DFT results

Task: estimate the DFT-r2SCAN result for Li<sub>3</sub>Mg<sub>2</sub>RuO<sub>6</sub> (C2/m).
Answer: avg. spin mag. moment per Ru (own + induced) 3 Bohr magnetons

Q: What does DFT-r2SCAN give for Fe<sub>7</sub>Co (P4/mmm)?
A: The magnetic moment per atom is 2.53 Bohr magnetons per atom.

Task: estimate the DFT-r2SCAN result for Ba<sub>3</sub>YIrO<sub>6</sub> (R-3c).
Answer: principal component of the electric field gradient at the barium site 11.3 ×10²¹ V/m², electric field gradient asymmetry η at the barium nucleus 0.39, size of the Ba NMR quadrupolar coupling C<sub>Q</sub> 64.5 MHz, highest ν<sub>NQR</sub>(Ba) 33.1 MHz, principal component of the electric field gradient at the yttrium site -16.3 ×10²¹ V/m² and electric field gradient asymmetry η at the yttrium nucleus 0.00

Task: estimate the DFT-r2SCAN result for CaLaGa<sub>3</sub>S<sub>7</sub> (P2<sub>1</sub>).
Answer: band-gap shift per unit pressure 0.9 meV/GPa, calculated volume deformation potential of the band gap a<sub>V</sub> -0.05 eV, calculated change in the smallest direct energy gap per unit volumetric strain -0.05 eV and bulk modulus −V(∂P/∂V) 52.5 GPa

Task: estimate the DFT-r2SCAN result for IrAuZn<sub>2</sub> (I4/mmm).
Answer: shortest Au–Zn distance 2.68 Å and shortest Ir–Zn distance 2.68 Å

Q: What does DFT-r2SCAN give for CaAu<sub>2</sub>Si<sub>2</sub> (I4/mmm)?
A: The E<sub>form</sub> is -0.51 eV/atom.

Task: estimate the DFT-r2SCAN result for LaMg<sub>14</sub>Al (P-6m2).
Answer: plasma energy ħω_p 3.68 eV, r.m.s. Fermi speed 4.83 ×10⁵ m/s, product of resistivity and mean free path 20.7 ×10⁻¹⁶ Ω m², min. plasma freq. 2.87 eV, maximum plasma energy ħω_p 4.03 eV and figure of merit ρλ along the optimal transport axis 17.8 ×10⁻¹⁶ Ω m²

Task: estimate the DFT-r2SCAN result for Sr<sub>2</sub>AuIn (P4/mmm).
Answer: absorptive part of the interband relative permittivity at 0.5 eV 68, absorptive part of the interband relative permittivity at 0.75 eV 48, absorptive part of the interband relative permittivity at 1 eV 28, absorptive part of the interband relative permittivity at 1.25 eV 13, absorptive part of the interband relative permittivity at 1.5 eV 9.7 and absorptive part of the interband relative permittivity at 2 eV 7.0

Task: estimate the DFT-r2SCAN result for La2ScZrAs4 (P2/m).
Answer: D(E<sub>F</sub>) 0.25 per eV per atom

Q: What does DFT-r2SCAN give for Ba<sub>6</sub>Tc<sub>2</sub>ON<sub>6</sub> (R-3)?
A: The calculated band gap of the insulating spin channel is 1.84 eV.

Q: What does DFT-r2SCAN give for Fe<sub>2</sub>NbIn (P4/mmm)?
A: The avg. spin mag. moment per Fe (own + induced) is 1.98 Bohr magnetons.

Task: estimate the r2SCAN+rVV10 result for C<sub>2</sub>H<sub>7</sub>N (P2<sub>1</sub>/c).
Answer: ⟨V<sub>Bader</sub>⟩(C) 8.7 Å^3, ⟨V<sub>Bader</sub>⟩(H) 5.6 Å^3 and ⟨V<sub>Bader</sub>⟩(N) 14.6 Å^3